Calculated properties

With rev-vdW-DF2//r²SCAN+rVV10, we obtain for the reaction MoOCl4 → MoOCl3* + Cl* (with one of the surface's O pulled off it and onto the Mo in the product's settled form) on amorphous HfO2 with 6.7 × 10¹⁴ F atoms/cm² (1.19 nm² supercell) (remark: r2SCAN+rVV10 missed its lab check on barriers; a lower path may exist; an unconfirmed saddle; one patch of a glass that a learned potential made; the slab has a lower form) an activation barrier (from the adsorbed state) of 0.95 eV and a transition-state energy (relative to the separated reactants) of -0.34 eV.
Calculations on the reaction MoCl5 → MoCl4* + Cl* at a full inhibitor layer of octylphosphonic acid (bound by OctPO3H2 → PC8H18O3* + ½ H2; 5.0 per nm²), less one molecule per cell, on clean TiN(100) surface (1.78 nm² supercell) with r²SCAN+rVV10 (remark: not checked against measurements; an unconfirmed saddle; the adsorbed precursor is ionized, so this holds only at about one per cell) yield an activation barrier (from the adsorbed state) of 0.31 eV.
Calculations on the reaction ZnEt2 → ZnEt* + Et* (ZnEt2 = diethylzinc) on amorphous Al2O3 with 7.2 OH per nm² (1.11 nm² cell) with rev-vdW-DF2//r²SCAN+rVV10 (remark: r2SCAN+rVV10 missed its lab check on barriers; an approximate top, which may be no true saddle; one patch of a glass that a learned potential made; other bonds change too; the slab has a lower form) yield an activation barrier (from the adsorbed state) of 1.12 eV and a transition-state energy (relative to the separated reactants) of 0.27 eV.
With RPBE//r²SCAN+rVV10, we obtain for the reaction MoO2(acac)2 → MoO(acac)2* + O* (MoO2(acac)2 = bis(acetylacetonato)dioxomolybdenum) on bare (0001) face of ruthenium (1.57 nm² supercell) (remark: r2SCAN+rVV10 missed its lab check on barriers; a bond of the adsorbed molecule is much longer than in the gas; an unconfirmed saddle) an activation barrier (from the adsorbed state) of 0.21 eV.
With r²SCAN+rVV10, we obtain for the reaction Mo(PhEt)2 → Mo(PhEt)* + PhEt (Mo(PhEt)2 = bis(ethylbenzene)molybdenum) on amorphous SiO2 with 4.1 Si-CH3 per nm² (1.45 nm² cell) (remark: this method missed its lab check on barriers; a higher saddle may lie on the way; a lower path may exist; an unconfirmed saddle; may include the release of crowding strain; one patch of a glass that a learned potential made; the slab may have a lower form) an activation barrier (from the adsorbed state) of 1.75 eV and a transition-state energy (relative to the separated reactants) of 1.04 eV.
With rev-vdW-DF2//r²SCAN+rVV10, we obtain for the reaction HfCl4 → HfCl3* + Cl* at a full inhibitor layer of bis(dimethylamino)dimethylsilane (bound by SiMe2(NMe2)2 → SiC4H12N* + C2H6N*; 1.3 per nm²) on bare cubic TaN(100), distorted (1.54 nm² cell) (remark: not checked against measurements; its electronic state is in doubt; the ideal slab's distortion is peculiar to this cell) an activation barrier (from the adsorbed state) of 0.78 eV and a reaction energy (from the separated reactants to the adsorbed products) of -0.86 eV.
Calculations on the reaction Ru(C5H5)* + H2 → RuH(C5H5)* + H* (with that H on an atom that held the fragment) on amorphous WO3 with 4.1 OH per nm² (a model of tungsten's native oxide), carrying the product of O-H* + RuCp2 → O-Ru(C5H5)* + CpH (1.46 nm² supercell) with optB88-vdW//r²SCAN+rVV10 (remark: not checked against measurements; one patch of a glass that a learned potential made; the path was followed in a higher electronic state; the precursor's own reaction is doubtful) yield an activation barrier (from the adsorbed state) of 1.28 eV, a transition-state energy (relative to the separated reactants) of 1.17 eV and a reaction energy (from the separated reactants to the adsorbed products) of 0.87 eV.
With HSE06-D3(BJ)//r²SCAN+rVV10, we obtain for the reaction Ge-H* + MoOCl4 → Ge-MoOCl3* + HCl on OH/H-terminated Si0.5Ge0.5(100) (Si-OH and Ge-H on every dimer, alternating from side to side along the row) (1.22 nm² supercell) (remark: r2SCAN+rVV10 missed its lab check on barriers; an electron probably moves on adsorption; one random arrangement of the alloy) an activation barrier (from the adsorbed state) of 1.00 eV.
Calculations on the reaction Mo(CO)6 → Mo(CO)5* + CO* on clean TiC(100) surface (1.21 nm² supercell) with RPBE//r²SCAN+rVV10 (remark: r2SCAN+rVV10 missed its lab check on barriers; the saddle may be that of another motion) yield an activation barrier (from the adsorbed state) of 0.35 eV and a transition-state energy (relative to the separated reactants) of 1.25 eV.
With rev-vdW-DF2//r²SCAN+rVV10, we obtain for the reaction Ru(C6H6)(chd) → Ru(C6H6)* + chd* (Ru(C6H6)(chd) = (benzene)(1,3-cyclohexadiene)ruthenium) on clean TiSi2(001) with the C54 structure (1.57 nm² supercell) (remark: r2SCAN+rVV10 missed its lab check on barriers; from a constrained structure, not a true saddle; the adsorbed molecule has a nearly broken bond; the slab has a lower form) an activation barrier (from the adsorbed state) of 0.89 eV.
With r²SCAN+rVV10, we obtain for the reaction MoCl3(μ-O)* + H2 → MoHCl2(μ-O)* + HCl on Si(100)-(2×1), with one H on each dimer atom, carrying the product of MoOCl4 → MoOCl3* + Cl* (opening one of the surface's Si-Si bonds) (1.18 nm² supercell) (remark: not checked against measurements; a lower path may exist; the precursor's own reaction is doubtful) an activation barrier (from the adsorbed state) of 0.95 eV, a transition-state energy (relative to the separated reactants) of 0.89 eV and a largest barrier from a minimum on the path itself of 1.19 eV.
With optB88-vdW//r²SCAN+rVV10, we obtain for the reaction HfCl4 → HfCl3* + Cl* on bare β-Mo2N(001) (1.44 nm² supercell) (remark: r2SCAN+rVV10 missed its lab check on barriers; its electronic state is in doubt; r2SCAN+rVV10's magnetism here may be an artefact; the slab has a lower form) an activation barrier (from the adsorbed state) of 0.84 eV and a transition-state energy (relative to the separated reactants) of -2.68 eV.
Calculations on the reaction C2H3O2* → CH3* + CO2 at a full inhibitor layer of acetic acid (bound by AcOH → C2H3O2* + ½ H2; 7.2 per nm²) on bare (111) face of platinum (1.67 nm² supercell) with rev-vdW-DF2//r²SCAN+rVV10 (remark: r2SCAN+rVV10 missed its lab check on layers' densities and losses; a higher saddle may lie on the way) yield an activation barrier of 2.45 eV.
Calculations on the reaction C3H9Si* + H2 → C3H10Si + H* at a full inhibitor layer of (diethylamino)trimethylsilane (bound by SiMe3(NEt2) → C4H10N* + SiC3H9*; 1.3 per nm²) on bare (110) face of molybdenum (1.54 nm² supercell) with RPBE//r²SCAN+rVV10 (remark: r2SCAN+rVV10 missed its lab check on layers' densities and losses; a barrierless path may exist; a lower path may exist; the saddle may be that of another motion) yield an activation barrier (from the adsorbed state) of 0.72 eV and a transition-state energy (relative to the separated reactants) of 0.90 eV.
With HSE06-D3(BJ)//r²SCAN+rVV10, we obtain for the reaction Ru(acac)2* + H2 → RuH(acac)* + Hacac on amorphous MoO3 with 4.1 OH per nm² (a model of molybdenum's native oxide), carrying the product of O-H* + Ru(acac)3 → O-Ru(acac)2* + Hacac (1.46 nm² supercell) (remark: not checked against measurements; one patch of a glass that a learned potential made; the precursor's own reaction is doubtful) an activation barrier (from the adsorbed state) of 1.48 eV, a transition-state energy (relative to the separated reactants) of 1.38 eV, a reaction energy (from the separated reactants to the adsorbed products) of -0.16 eV, a reaction energy (from the separated reactants to the separated products) of 1.76 eV and a desorption energy of the gaseous product of 1.92 eV.
With rev-vdW-DF2//r²SCAN+rVV10, we obtain for the reaction HfCp(NMe2)3 → C11H22HfN3* + H* (by C-H scission; HfCp(NMe2)3 = (cyclopentadienyl)tris(dimethylamido)hafnium) on bare Pnma-NiSi(010) (b < a, c) (1.13 nm² supercell) (remark: r2SCAN+rVV10 missed its lab check on barriers; crowded by its periodic images; the slab has a lower form) an activation barrier (from the adsorbed state) of 1.21 eV and a transition-state energy (relative to the separated reactants) of -0.63 eV.